* Mg4RhNi intermetallic (No. 97), (100) face, t_film = 6.2 Å: PBEsol surface energy σ 1.5 J/m^2
* Mg2MnNi3 (P63/mmc), (10-10) surface, 8.4 Å film: PET-OMat-S (machine-learned potential) surface energy σ 1.5 J/m^2